Calculated properties

tetragonal MoFe3Au3ZnSn (P4mm, tetragonal) | r²SCAN | calculated density: 11.88 g/cc | energy above the convex hull of competing phases: 65 meV atom⁻¹ | density of states at the Fermi energy: 0.47 per eV per atom
monoclinic CrIr2O7 (P21/c, monoclinic) | r2SCAN+rVV10 | calculated density: 8.99 g/cc | energy above the convex hull of competing phases: 56 meV atom⁻¹ | cohesive energy Ec: 5.12 eV per atom | density of states at the Fermi energy: 0.37 per eV per atom
TbInSiO5 (P21/c) | r²SCAN | calculated density: 5.85 g/cc | energy above the convex hull of competing phases: 58 meV atom⁻¹
orthorhombic CuSiO3 (Pmma, orthorhombic) | r2SCAN+U | calculated density: 4.01 g/cc | energy above the convex hull of competing phases: 35 meV atom⁻¹
triclinic ScGaO (P-1, triclinic) | r²SCAN | calculated density: 5.06 g/cc | energy above the convex hull of competing phases: 96 meV atom⁻¹ | cohesive energy Ec: 5.51 eV per atom | density of states at the Fermi energy: 0.15 per eV per atom
monoclinic Cs2BiCu3F11 (Cm, monoclinic) | r2SCAN+U | calculated density: 4.97 g/cc
MgAuInS2 (P21/m) | r2SCAN+rVV10 | calculated density: 6.47 g/cc | energy above the convex hull of competing phases: 54 meV atom⁻¹ | cohesive energy Ec: 3.82 eV per atom | density of states at the Fermi energy: 0.08 per eV per atom
hexagonal ZrO2 (P63/mmc, hexagonal) | r²SCAN | calculated density: 6.50 g/cc | energy above the convex hull of competing phases: 577 meV atom⁻¹ | cohesive energy Ec: 6.96 eV per atom [lab value: ZrO2 (P21/c): cohesive energy 7.59 eV per atom (atomization enthalpy at 298 K, from measured heats, thermochemical cycle); ZrO2 (α, P21/c): density 5.68 g/cm³]